DFT results

[r2SCAN with spin-orbit coupling] H2PbRb2Sn (space group R3m): bandgap computed using r2SCAN with SOC = 0.09 eV
[r²SCAN] NaScSe2 (space group R-3m): high-frequency dielectric constant ε∞ = 6.34
[PBEsol] TlPaO4 (space group P4/nbm): calculated band gap = 1.93 eV
[r²SCAN] La2Yb (space group Immm): net spin moment = 0.00 μB/atom
[r²SCAN] InNa2NpO6 (space group P21/c): net spin moment = 0.00 μB/atom
[HSE06+D3] C2KN2 (space group Immm): volume = 13.9 Å^3/atom
[r2SCAN+rVV10] CdHNaO2 (space group Cmcm): electron band mass = 0.29 m₀
[r²SCAN] Pt9Si (space group Cmmm): volume = 15.7 Å^3/atom
[r²SCAN] antifluorite sodium monosulfide: E_f = -1.27 eV per atom; vs experiment: formation enthalpy = -372 kJ/mol (cubic, 298 K)
[HSE06] Th2O2NF (space group R3m): calculated direct band gap = 4.54 eV, calculated density = 9.82 g/cm³, energy above the lowest-energy combination of other phases = 35 meV/atom
[r2SCAN with spin-orbit coupling] RhSbTe (space group P213): spin splitting at the top of the valence band with the r2SCAN meta-GGA = 6 meV, spin splitting at the bottom of the conduction band with the r2SCAN meta-GGA = 27 meV, valley splitting Δv of the valence band edge at the r²SCAN level = 6 meV
[r²SCAN] BLu2 (space group P-3m1): calculated density = 10.21 g/cm³, energy above the lowest-energy combination of other phases = 68 meV/atom, energy of cohesion = 5.27 eV per atom, density of states at the Fermi level = 0.58 per eV per atom
[r²SCAN] vanadium dioxide fluoride (VO2F) (space group Pna21): high-frequency dielectric constant ε∞ = 5.11
[r2SCAN+rVV10] SnSO4 (space group C2/c): calculated density = 4.50 g/cm³, energy of cohesion = 4.49 eV per atom; vs experiment: SnSO4 (Pnma): density = 4.15 g/cm³ (experimental, not X-ray)
[r²SCAN] Ba4Nb10O25 (space group I-4): volume = 13.0 Å^3/atom
[r2SCAN+rVV10] AgNbS4Ta (space group P3m1): volume = 18.7 Å^3/atom
[r²SCAN] In5LaRh (space group P4/mmm): calculated density = 8.01 g/cm³, energy above the lowest-energy combination of other phases = -28 meV/atom, energy of cohesion = 3.63 eV per atom, density of states at the Fermi level = 0.33 per eV per atom
[r2SCAN+rVV10] Tl2C2O4 (space group P21/c): calculated band gap = 2.97 eV
[r²SCAN] BeO2Ra (space group Cmce): electron effective mass for density of states calculations = 0.40 m₀, effective electron mass mn* in the direction of lowest mass = 0.31 m₀, electron effective mass in the heaviest direction = 0.48 m₀, vertical energy gap from the conduction band edge to the next band up = 0.20 eV, m*_DOS,h = 5.42 m₀, smallest principal effective mass of holes = 0.84 m₀
[r2SCAN, from the Fermi surface] Chevrel-phase Mo6NaSe8: mean plasma energy ħω_p = 1.35 eV
[HSE06] B2Be2O7Th (space group Pmn21): calculated direct band gap = 6.47 eV
[r2SCAN+rVV10, for the best-conducting or the mean polarisation] IInLi (space group Cmcm): lowest plasmon energy for the electric field along the most conductive direction or averaged over directions = 3.67 eV
[G0W0@r2SCAN] ClH2O2Tl3 (space group C2/m), start: r²SCAN: minimum direct gap from r²SCAN-based G₀W₀ = 2.86 eV, smallest vertical gap minus band gap by single-shot GW on r2SCAN orbitals = 0.39 eV
[isotropic Eliashberg theory in PBEsol] CaSi2 (space group I41/amd): superconducting critical temperature Tc from the isotropic Eliashberg equations = 0.5 K; vs experiment: superconducting temperature = 1.58 K (α-ThSi2 type)
[HSE06, of the electrons alone, at long wavelengths] CF2Li4N2 (space group Pmna): birefringence Δn = 0.112, optical index n = 1.514
[r²SCAN] BaNd2O5Pt (space group P4/mbm): calculated density = 8.52 g/cm³, energy above the lowest-energy combination of other phases = -43 meV/atom
[r²SCAN] Pt3V2Se8 (space group Pbam): net spin moment = 0.00 μB/atom
[r²SCAN] Ca3Rh(CN)3 (space group P63/m), temperature: 300: fractional four-phonon contribution to the inverse lifetime of heat-carrying phonons at 300 K from Boltzmann transport theory at the r2SCAN level = 25 %, r2SCAN BTE mean free path Λ50 at 50% thermal conductivity accumulation at 300 K = 17.9 nm
[PBEsol] tantalum monosulfide (TaS) (space group P-6m2): electron-phonon resistivity at 300 K along the direction of highest conductivity = 14.50 micro-ohm cm, maximum-to-minimum directional resistivity ratio = 1.68, 300 K nanowire resistivity for a square cross section 8 nm on a side = 19.6 micro-ohm cm
[r2SCAN, harmonic] Ca2O6SbSc (space group R3): lowest zone-centre optical mode frequency calculated with r2SCAN (negative if imaginary) = 114 cm^-1, highest q = 0 phonon frequency from the analytic part of the r2SCAN dynamical matrix = 766 cm^-1, lowest r2SCAN phonon frequency at zone-boundary points q = G/2 (negative if imaginary) = 91 cm^-1, r2SCAN most negative phonon frequency (0 if no imaginary modes) = 0 cm^-1, phonon cutoff frequency from r2SCAN = 768 cm^-1, first moment of the normalized r2SCAN phonon density of states = 347 cm^-1
[r²SCAN] Li7BiO6 (space group R3m): E_f = -1.81 eV per atom
[r2SCAN+rVV10] Cs2F6Te (space group Fm-3m): highest Γ-point phonon frequency without LO–TO splitting = 511 cm^-1